Simulation summary

## cubic Gd3AlO (Pm-3m, no. 221), (110) face
DFT-r2SCAN results
specific surface energy: 1.2 J/m^2

## trigonal Mg3Zn3Te3Se2S (P3m1, no. 156), H interstitial (H(i))
r2SCAN, against HSE06's band edges results
position of the defect's donor level below E_CBM: 1.69 eV
acceptor energy level EA measured from the top of the valence band: 0.45 eV
deepest defect transition level, from the nearer of the VBM and CBM: 0.45 eV
formation energy of H_i⁺ at the VBM: 1.42 eV

## AcSe2 (P21/c), start: r²SCAN
G0W0 from r2SCAN results
lowest direct Eg^QP (G0W0 from r2SCAN): 2.01 eV
minimum direct gap minus fundamental gap from G0W0 on top of r2SCAN: 0.64 eV

## monoclinic Tl2HfO3 (P21/m, no. 11)
DFT-r2SCAN results
volume: 21 Å³ per atom

## cubic Ca15RuO16 (Im-3m, no. 229)
DFT-r2SCAN results
net spin moment: 0.0 μB/atom

## rhombohedral Ca6Cd2As2S5 (R-3m, no. 166)
DD-r2SCANH with spin-orbit coupling results
calculated band gap Eg: 1.9 eV

## trigonal RhPt3Sb4 (P-3m1, no. 164)
DFT-r2SCAN results
shear modulus G: 38 GPa
elastic modulus: 106 GPa

## Rb5Nb12O32 (P2/m)
DFT-r2SCAN results
surface energy weighted by Wulff facet area fractions: 0.37 J/m^2
Wulff area ratio A_{hkl}/A_total for the dominant form: 64 %
flatness of the equilibrium crystal shape: 3.36
elongation of the Wulff polyhedron: 1.11
degree of sphericity of the equilibrium crystal habit: 0.68
E_f of a 5 nm nanoparticle: -2.757 eV per atom

## triclinic Be9(SeO5)(SeO4)8 (P1, no. 1)
DFT-HSE06 results
heat of formation: -1.3 eV per atom

## orthorhombic MnIrB2 (Amm2, no. 38)
DFT-r2SCAN results
bulk modulus: 256 GPa

## trigonal Cu2GaAlO4 (P-3m1, no. 164), N-for-O substitution (N(O))
r2SCAN, against HSE06's band edges results
acceptor energy level EA measured from the top of the valence band: 0.62 eV
deepest defect transition level, from the nearer of the VBM and CBM: 0.62 eV
acceptor-related emission peak energy: 2.07 eV
classical barrier for nonradiative carrier capture: 5.48 eV

## trigonal Hf3Zr3Mo4N6S8Br4F2 (P3, no. 143)
DFT-r2SCAN results
shear modulus G: 18 GPa
elastic modulus: 47 GPa

## orthorhombic RhSn12Ge3O31Cl (Fmm2, no. 42)
DFT-HSE06 results
calculated band gap Eg: 1.8 eV

## Ti10Hg7N6 (P63/mmc)
DFT-r2SCAN results
bulk modulus: 146 GPa

## tetragonal Na6WN4 (P42/nmc, no. 137), (110) face
DFT-r2SCAN results
specific surface energy: 0.8 J/m^2

## orthorhombic PbHfS3 (Pnma, no. 62)
DFT-r2SCAN results
mass per unit volume: 6.59 g cm⁻³
E_compound − E_competing phases: -14 meV per atom
E_coh: 4.97 eV per atom
experiment: density = 6.84 g/cm³ (orthorhombic, X-ray density)

## orthorhombic Li2ZrO3 (Fddd, no. 70)
PBE0 results
net spin moment: 0.0 μB/atom

## hexagonal TlBiS2 (P63/mmc, no. 194), (10-14) face
DFT-r2SCAN results
specific surface energy: 0.3 J/m^2

## theta-TaN (P-6m2, no. 187), (30-31) face
DFT-r2SCAN results
specific surface energy: 3.2 J/m^2

## Zr2CuBi3 (P-4m2), (001) surface, slab: large
DFT-r2SCAN results
DFT-r2SCAN adsorption energy of atomic hydrogen: -0.46 eV
DFT-r2SCAN adsorption energy of atomic chlorine: -0.94 eV
r²SCAN adsorption energy difference ΔE_H* − ΔE_Cl*: 0.48 eV

## LiMgSiS (R-3m)
DFT-r2SCAN results
shear modulus G: 21 GPa
elastic modulus: 56 GPa

## triclinic CsLiSn2 (P1, no. 1)
r2SCAN+rVV10 results
net spin moment: 0.0 μB/atom

## 1T-Ta2CS2
r2SCAN+rVV10 results
interlayer slip barrier per unit area: 1.64 meV Å⁻²
barrier height for layer gliding (at the higher-barrier gap where there are two): 1.64 meV Å⁻²

## orthorhombic SnIrO4 (Cmmm, no. 65)
DFT-r2SCAN results
highest magnetic moment on any atom: 0.42 μB
saturation magnetisation μ_0M_s: 0.00 T
magnitude of the spin polarization at the Fermi level: 0.00 %
energy of the lowest non-ferromagnetic order relative to the ferromagnetic state: -6 meV per magnetic atom

## trigonal GeSi8As3 (P3m1, no. 156)
DFT-HSE06 results
heat of formation: 0.0 eV per atom

## rhombohedral MnGa2O4 (R-3, no. 148)
r2SCAN+U results
shear modulus G: 28 GPa
elastic modulus: 78 GPa

## KSc2Ta7C9 (P4/mmm)
DFT-r2SCAN results
bulk modulus: 143 GPa

## Hf3CoSi3 (Cmcm)
DFT-r2SCAN results
net spin moment: 0.0 μB/atom

## orthorhombic Zn2Be2Se3S (Pmn21, no. 31)
DFT-r2SCAN results
heat of formation: -0.9 eV per atom

## trigonal Ni5Sb4O15 (P3c1, no. 158)
DFT-HSE06 results
remark: the magnetic order is undecided
highest magnetic moment on any atom: 1.72 μB
saturation magnetisation μ_0M_s: 0.00 T
energy of the lowest non-ferromagnetic order relative to the ferromagnetic state: -9 meV per magnetic atom

## triclinic Pb3Ti2SnO12 (P-1, no. 2)
r2SCAN+rVV10 results
mass per unit volume: 7.90 g cm⁻³
E_compound − E_competing phases: 10 meV per atom
E_coh: 5.11 eV per atom

## CsInC4 (P6/mmm)
DFT-r2SCAN results
net spin moment: 0.0 μB/atom